Calculated properties

We ran LAK on monoclinic Sn2Cu2InYS6 (C2, #5) (remark: doubtful: it includes the strain energy of another functional's geometry) and found that its E_mix (ref. YCuSnS3 and InCuSnS3, both Ama2) is 1.704 meV per atom.